DFT results

Mg1 Pd1 Zn1 Zr1 (110) surface (space group F-43m), 18.3 Å film by HISS (remark: doubtful: it includes the strain energy of another functional's geometry) => surface energy 1.52 J/m2
C4 Nb3 Zr1 (space group R-3m), neutral Zr vacancy defect, 32-atom cell, from the pure elements by DFT-PBEsol => formation energy 6.80 eV
CaMnF6 (space group R-3), neutral Mn interstitial, 32-atom cell by DFT-HSE06 (remark: doubtful) => calculated widest gap near the Fermi level 2.265 eV
TaWMo2Se8 (space group Cm), Bi substituting for Mo (site 1 of 2), 1 in 4 by rVV10 => density of states within about 0.4 eV of the Fermi level 0.518 states/eV per atom